| Compound | Space group | Theory | Remark | Result |
|---|---|---|---|---|
| Ti5TaN6 (titanium tantalum nitride) | P-3m1 | vdW-DF3-opt1 | - | DOS within ~0.4 eV of EF 0.430 states/eV per atom |
| intermetallic ZrPtZnIn | Imm2 | WC | - | DOS within ~0.4 eV of EF 0.372 states/eV per atom |
| NbVAu2 | P4/mmm | HSE06 | - | DOS within ~0.4 eV of EF 0.680 states/eV per atom; ω_max(Γ) of the simulation cell 214.1 cm^-1; ΔH_mix relative to NbAu (P4/mmm) and VAu (P4/mmm) 8.520 meV per atom |
| STe2 | Fmmm | vdW-DF3-opt2 | doubtful | DOS within ~0.4 eV of EF 0.503 states/eV per atom |
| Pt3ZrS5Te3 | P3m1 | rVV10 | - | DOS within ~0.4 eV of EF 0.328 states/eV per atom; G_VRH 27.18 GPa; Hill-averaged Young's modulus 68.06 GPa; c11 133.4 GPa; c12 40.17 GPa; c13 26.54 GPa |
| Ir5Ni | P4/mmm | LAK | - | DOS within ~0.4 eV of EF 0.947 states/eV per atom |
| Nb4S3Se5 | P3m1 | rVV10 | - | DOS within ~0.4 eV of EF 0.747 states/eV per atom |
| intermetallic W2AgCuAl8 | P312 | HSE06 | - | DOS within ~0.4 eV of EF 0.416 states/eV per atom |
| cubic perovskite BaNbO3 | Pm-3m | TPSS | - | DOS within ~0.4 eV of EF 0.255 states/eV per atom |
| HfNb2O4 (hafnium niobium oxide) | I41/amd | LDA | - | DOS within ~0.4 eV of EF 0.315 states/eV per atom |
| intermetallic W2Ni | I4/mcm | MS-PBEl | - | DOS within ~0.4 eV of EF 0.894 states/eV per atom |
| WSi5C6 | P3m1 | vdW-DF3-opt1 | - | DOS within ~0.4 eV of EF 0.182 states/eV per atom |